First-principles data

At the ωB97X-D3(BJ) level, the reactant complex of the gas-phase reaction MoH2Cp2 + SiF(OH)(OSiH3)2 → MoH(OSiF(OSiH3)2)Cp2 + H2 (singlet; second reactant: a molecular model of a silanol beside a fluoride; surface modeled: silica) shows a ΔS with respect to the free reactants at 298 K and 1 bar of -197.1 J/(mol K) and a q_Hirshfeld (first reactant fragment) of 0.15 e.

According to ωB97X-D3(BJ), the product complex of the gas-phase ligand exchange Sb(N(CH3)2)3 + SiH2Cl2 → Sb(N(CH3)2)2Cl + SiH2ClN(CH3)2 (spin multiplicity 1) has a ΔS with respect to the free reactants at 298 K and 1 bar of -160.8 J/(mol K) and a q_Hirshfeld (first reactant fragment) of 0.18 e.

At the ωB97X-D3(BJ) level, the reactant complex of the gas-phase ligand exchange TiCpCl3 + AlH3 → TiHCl3 + AlH2Cp (spin multiplicity 1) shows a ΔS with respect to the free reactants at 298 K and 1 bar of -170.2 J/(mol K), a length of the additional Ti-Al bond between the two reactants of 3.00 Å, a Ti–Al Mayer BO (additional inter-reactant bond) of 0.25, a length of the additional Cl-Al bond between the two reactants of 2.22 Å, a Cl–Al Mayer BO (additional inter-reactant bond) of 0.72 and a q_Hirshfeld (first reactant fragment) of 0.08 e.

At the ωB97X-D3(BJ) level, the encounter complex for gas-phase conversion of TiH3I and BH3 into TiH4 and BH2I by ligand exchange (spin multiplicity 1) shows a ΔS with respect to the free reactants at 298 K and 1 bar of -145.6 J/(mol K), a length of the additional Ti-B bond between the two reactants of 2.10 Å, a Ti–B Mayer BO (additional inter-reactant bond) of 0.65, a length of the additional Ti-H bond between the two reactants of 1.92 Å, a Ti–H Mayer BO (additional inter-reactant bond) of 0.30 and a length of the additional H-B bond between the two reactants of 1.27 Å.

At the ωB97X-D3(BJ) level, the reactant complex (RC) for the abstraction Zn(C2H5)2(g) + Cl(g) → Zn(CH3CH)(C2H5)(g) + HCl(g) (doublet state) shows a ΔS with respect to the free reactants at 298 K and 1 bar of -101.6 J/(mol K), a length of the additional Zn-Cl bond between the two reactants of 2.14 Å, a Zn–Cl Mayer BO (additional inter-reactant bond) of 0.98, a q_Hirshfeld (first reactant fragment) of 0.35 e and a net spin population on the first reactant fragment of 0.97.

At the ωB97X-D3(BJ) level, the product complex of the gas-phase ligand exchange TiH2F2 + SiH4 → TiH3F + SiH3F (singlet) shows a ΔS with respect to the free reactants at 298 K and 1 bar of -131.9 J/(mol K), a length of the additional Ti-Si bond between the two reactants of 2.48 Å, a Ti–Si Mayer BO (additional inter-reactant bond) of 0.58, a length of the shorter additional bond between the reactants (Ti-H) of 1.97 Å, a Ti–H Mayer bond order (shorter extra bond linking the reactants) of 0.27 and a titanium–hydrogen interatomic distance (longer additional reactant–reactant bond) of 2.02 Å.

According to ωB97X-D3(BJ), the reactant complex of the gas-phase protolysis NiCl2 + HN(CH3)2 → Ni(N(CH3)2)Cl + HCl (triplet) has a ΔS with respect to the free reactants at 298 K and 1 bar of -138.9 J/(mol K), a q_Hirshfeld (first reactant fragment) of -0.30 e and a net spin population on the first reactant fragment of 1.90.

At the ωB97X-D3(BJ) level, the reactant complex of the gas-phase addition WOF4 + HF → W(OH)F5 (singlet) shows a ΔS with respect to the free reactants at 298 K and 1 bar of -112.1 J/(mol K) and a q_Hirshfeld (first reactant fragment) of -0.16 e.

At the ωB97X-D3(BJ) level, the product complex for the gas-phase ligand-exchange reaction Pt(CH3)2(CO)2 + AlH3 → PtH(CH3)(CO)2 + AlH2(CH3) (spin multiplicity 1) shows a ΔS with respect to the free reactants at 298 K and 1 bar of -131.6 J/(mol K), a length of the additional Pt-Al bond between the two reactants of 2.66 Å, a Pt–Al Mayer BO (additional inter-reactant bond) of 0.37 and a q_Hirshfeld (first reactant fragment) of 0.14 e.

According to ωB97X-D3(BJ), the reactant complex of the gas-phase oxidative addition Cu(acac) + HCl → CuH(acac)Cl (singlet; acac: acetylacetonate) has a ΔS with respect to the free reactants at 298 K and 1 bar of -124.0 J/(mol K) and a q_Hirshfeld (first reactant fragment) of -0.12 e.

At the ωB97X-D3(BJ) level, the reactant complex of the gas-phase ligand exchange Ti(N(CH3)2)4 + SiH2Cl2 → TiH(N(CH3)2)3 + SiHCl2N(CH3)2 (spin multiplicity 1) shows a ΔS with respect to the free reactants at 298 K and 1 bar of -208.1 J/(mol K), a length of the additional Ti-Cl bond between the two reactants of 2.48 Å, a Ti–Cl Mayer BO (additional inter-reactant bond) of 0.71 and a q_Hirshfeld (first reactant fragment) of 0.21 e.

According to ωB97X-D3(BJ) (ωB97X-V for some structures), the reactant complex of the gas-phase ligand exchange ReCl5 + SiH(CH3)3 → ReHCl4 + SiCl(CH3)3 (triplet) has a ΔS with respect to the free reactants at 298 K and 1 bar of -146.2 J/(mol K).

At the ωB97X-D3(BJ) level, the reactant complex of the gas-phase protolysis MoH2Cp2 + CH3CH(CH3)OH → MoH(CH3CH(CH3)O)Cp2 + H2 (singlet) shows a ΔS with respect to the free reactants at 298 K and 1 bar of -167.9 J/(mol K) and a q_Hirshfeld (first reactant fragment) of 0.05 e.

At the ωB97X-D3(BJ) level, the product complex for the gas-phase ligand-exchange reaction SiHCl3 + In(CH3)3 → SiHCl2CH3 + In(CH3)2Cl (spin multiplicity 1) shows a ΔS with respect to the free reactants at 298 K and 1 bar of -161.7 J/(mol K), a length of the additional Cl-In bond between the two reactants of 2.83 Å, a Cl–In Mayer BO (additional inter-reactant bond) of 0.21 and a q_Hirshfeld (first reactant fragment) of -0.18 e.

At the ωB97X-D3(BJ) level, the product complex of the gas-phase abstraction Ru(acac)2(CO)2 + OH → Ru(CH3C(O)CHC(CH2)O)(acac)(CO)2 + H2O (doublet; acac: acetylacetonate) shows a ΔS with respect to the free reactants at 298 K and 1 bar of -125.4 J/(mol K), a q_Hirshfeld (first reactant fragment) of 0.18 e and a net spin population on the first reactant fragment of 1.00.

At the ωB97X-D3(BJ) level, the reactant complex of the gas-phase reaction MoO2(acac)2 + C6H5OH → MoO(OC6H5)(acac)2(OH) (singlet; second reactant: a molecular model of a phenolic hydroxyl; surface modeled: an oxidised carbon mask, or a resist; acac: acetylacetonate) shows a ΔS with respect to the free reactants at 298 K and 1 bar of -184.2 J/(mol K) and a q_Hirshfeld (first reactant fragment) of 0.03 e.